With HSE, we obtain for Al on Hf's site next to interstitial H in monoclinic HfO2 (P21/c) (in its lowest form at each charge) (remark: not checked against measurements) a formation energy change ΔE_form of the defect in charge state 0 for a -1.5% hydrostatic change in cell volume of -40 meV, a formation energy change ΔE_form of the defect in charge state 0 for a +1.5% hydrostatic change in cell volume of 39 meV, a formation energy at -2% (001) biaxial strain relative to the unstrained crystal, q = 0 of -357 meV, a formation energy at +2% (001) biaxial strain relative to the unstrained crystal, q = 0 of 179 meV, a ΔE^f (q = 0, σ ∥ [100], ε = -1%) of -7 meV and a ΔE^f (q = 0, σ ∥ [100], ε = +1%) of 9 meV.